Calculated properties

formula & symmetry & case & theory & remark & result & lab value \\
\hline
Zr$_{3}$HfB$_{4}$ & Cm & - & MACE-MPA-0 (machine-learned potential) & - & bulk modulus 141 GPa & - \\
ScSbO$_{4}$ & P2$_{1}$/c & - & PBEsol & - & lowest optical phonon at the zone centre (negative if imaginary) 112.9 cm⁻¹; mean electronic relative permittivity 4.646; mean lattice thermal conductivity at 300 K 17.93 W/(m K); mean lattice thermal conductivity at 300 K with a single isotope of each element 17.99 W/(m K); long-wavelength refractive index (mean over directions) 2.155 & - \\
NbAuAl & P-6m2 & - & r²SCAN & - & lowest optical phonon at the zone centre (negative if imaginary) 86.64 cm⁻¹; resistivity from phonons at 300 K (in the basal plane) 63.85 μΩ cm; resistivity from phonons at 300 K (along c) 91.01 μΩ cm; electron-phonon coupling constant λ 0.566; electrons' mean free path at 300 K 2.709 nm & - \\
TiPtCuIn & F-43m & - & HSE06 & - & bulk modulus 161 GPa & - \\
MgP3 & R-3m & - & PET-MAD-S 1.6 (machine-learned potential) & - & formation energy -0.21 eV/atom & - \\
GaAl$_{3}$In$_{2}$P$_{4}$Sb$_{2}$ & Cm & - & PET-OMat-S (machine-learned potential) & - & bulk modulus 57 GPa & - \\
Sc$_{2}$S$_{2}$O$_{6}$ClF & Pm & constrained to the Sc$_{2}$Se$_{2}$O$_{6}$ClF lattice & HSEsol & - & calculated smallest direct gap 5.224 eV & - \\
SnMg$_{2}$GeN$_{4}$ & I$\bar{4}$ & - & HSE06 & - & mean electron effective mass 0.22 m_e & - \\
SnPbSr$_{2}$O$_{6}$ & P2$_{1}$/c & - & PBEsol & - & mean electronic relative permittivity 5.476; long-wavelength refractive index (mean over directions) 2.340 & - \\
aluminium nitride & Fm$\bar{3}$m & under an applied pressure of 20 GPa & r²SCANh & - & calculated band gap 6.62 eV & AlN (wurtzite, P63mc) at ambient pressure: band gap = 6.2 eV (300 K, direct) \\
beta-hafnium molybdate & - & +1% biaxial strain parallel to (001) & r²SCAN & - & lowest optical phonon at the zone centre (negative if imaginary) 68.42 cm⁻¹ & - \\
Hf4SiC2P & P-6m2 & - & r²SCAN & - & resistivity from phonons at 300 K (in the basal plane) 27.49 μΩ cm; resistivity from phonons at 300 K (along c) 109.6 μΩ cm; electron-phonon coupling constant λ 0.396; electrons' mean free path at 300 K 6.017 nm & - \\
Ni$_{2}$PtCoFe$_{2}$ & P4mm & -2.4% biaxial strain parallel to (110) & r²SCAN & without LO-TO splitting & highest zone-center phonon frequency 289 cm-1 & - \\
GaAg$_{2}$Y$_{2}$ & Cmmm & - & r²SCAN & - & lowest optical phonon at the zone centre (negative if imaginary) 60.23 cm⁻¹ & - \\
Li4MgZn3As4 & P-43m & - & SCAN & - & volume 17.6 Å³/atom & - \\
Ir$_{3}$Hf$_{2}$Sc & P4/mmm & - & LDA & - & density of states within about 0.2 eV of the Fermi level 0.593 states/eV per atom & - \\